crystal; system; method; remark; energy of the +1/0 transition level relative to the valence-band edge of Al0.25Ga0.75N [eV]
near-interface N dangling bond back-bonded to two Si for Si3N4 on polar Al0.25Ga0.75N faces; 4.6 Å into the amorphous Si3N4 from interface 2, the N face, (000-1), of Al0.25Ga0.75N against Si3N4; TASK; "one site in one model; one charge is only metastable; the glass itself may hold the carrier; the defect moves or rebonds away from this site; the same calculation in HSE06 missed its lab check"; 0.35